First-principles data

sphalerite (zinc(II) sulfide), Er replacing Zn (ErZn), chemical potentials referenced to the elemental phases / r2SCAN with HSE06 band edges (remark: the guest's 4f shell is frozen; not checked against measurements) / defect formation energy with E$_F$ halfway between the VBM and CBM: -1.81 eV / preferred defect charge q with the electron chemical potential at mid-gap: 1 e
clean NiSi(010) surface (indexed in Pnma with b as the shortest axis), C atom (bonded to H and 2 C, and to Ni of the surface) of intact adsorbed RuCp2, surface coverage 0.89 nm⁻² / RPBE ΔSCF on r2SCAN+rVV10 geometries (remark: not checked against measurements; the thin slab distorts; the surface is metastable, as it has a lower form; partly dissociated, with a bond stretched by over 18%) / C 1s core-level shift relative to C bonded to H, 2 C and Ru in gas-phase RuCp2 (adsorbate-free surface's work function added): -1.30 eV
missing aluminum atom near the interface of Al$_{0.25}$Ga$_{0.75}$N coherently grown on GaN(0001), Al$_{0.25}$Ga$_{0.75}$N side, 1.6 Å from interface 1, adjacent GaN (0001) with Ga polarity, 4 N bonded site / r²SCAN (remark: one site in one model; a metastable level in HSE06; the defect moves or rebonds away from this site; the same calculation in HSE06 missed its lab check) / ε(+3/+2) − E$_{VBM}$, GaN: 0.39 eV
substitutional fluorine impurity (F_O) in amorphous In-Ga-Zn-O of composition In:Ga:Zn = 1:1:2 / HSE06 (relaxed in HSE06) (remark: a learned potential made the glass; not checked against measurements; a lower hop is often missed; one hop doesn't show how mobile it is; the sites that gave a value needn't be typical) / standard deviation across sites of the lowest single-hop activation energy of F, charge +1: 0.46 eV
Al(CH$_3$)I–Cl bond-breaking step Al(CH$_3$)ClI* → Al(CH$_3$)I* + Cl* on Al-terminated D023-ZrAl$_3$(110) / rev-vdW-DF2 / breaking Al-Cl bond distance at the TS: 3.21 angstrom / abs(ν$_{imag}$) at the TS, rigid slab: 49 cm⁻¹ / net adsorbate charge at the transition state from Bader analysis: -1.23 e / E$_{ZPE}$(TS) − E$_{ZPE}$(IS): -0.01 eV
indium(III) phosphide in #216, P-site N in the core of the 30° P-core Shockley partial, Burgers vector 1/6⟨112⟩, line along ⟨110⟩, glide plane (111), core structure: glide set, with its core atoms paired along the line, one defect per 16.7 Å of line / r²SCAN / distance between N and its closest neighboring atom at the core, charge 0: 2.21 angstrom / Löwdin Q(N), core site, charge state 0: -0.82 e / distance of the lowest-energy site from the dislocation core centre, charge state 0: 4.0 angstrom / percentage excess in Voronoi volume, in the pristine core, at its preferred site in charge state 0: -5.0 %
MgBr$_2$ (top)/HfSe$_2$ (bottom) bilayer with antiparallel alignment and AbC AcB stacking, site order bottom to top, uppercase = anion, coherently strained layers / HSE06 on r2SCAN+rVV10 geometries (remark: not checked against measurements) / calculated band gap: 1.38 eV
fluorinated (110) surface of rutile SnO$_2$ bearing 9.3 F atoms per nm², reaction Sn* + PMe3(g) → Sn(PMe3)* at a top Sn atom (originally bonded to 5 O and 1 F), cell area 1.29 nm² / ωB97M-V//r2SCAN+rVV10 (remark: not checked against measurements; a state may be metastable; sensitive to the slab's thickness) / ΔE of ligand uptake: -0.47 eV
monoclinic hafnium dioxide, F–Nb complex (FO–NbHf), q = -1, S = 1/2, 3-fold coordinated O site with a mean Hf–O distance of 2.08 Å, approximate C1 symmetry / PBEsol on HSE06 geometries (remark: this charge is never the stable one) / net spin magnetization summed over all F sites: 0.02 electrons / net spin magnetization summed over all Hf sites: 0.00 electrons / net spin magnetization summed over all Nb sites: 0.79 electrons / net spin magnetization summed over all O sites: 0.19 electrons
Langmuir–Hinshelwood step cyclo[C(O)CH$_2$CH$_2$CCHCH$_2$CH$_2$CH](a) + O(a) → cyclo[C(O)CCH$_2$CH$_2$CHCCH$_2$CH$_2$](a) + OH(a) over Pt(111) / r2SCAN+rVV10//rev-vdW-DF2 (remark: the same calculation in rev-vdW-DF2 missed its lab check) / activation barrier with respect to the separately adsorbed reactants: 1.18 eV
gas-phase ion-pair formation e⁻ + P(NEtMe)2(OH) → P(NEtMe)2⁺ + OH⁻ + e⁻ / r2SCAN-D4//ωB97X-D3(BJ) (remark: not checked against measurements) / thermochemical threshold at 0 K: 7.70 eV
zinc telluride, Al–N complex (AlZn–NTe), charge 0, C3v symmetry, local vibrational mode: the highest of 4 found about its light atoms, shared by the defect's Al and N / HSE06 at r2SCAN's lattice (remark: further local modes may be missing) / harmonic vibrational frequency (64-site supercell, single k-point): 661 cm⁻¹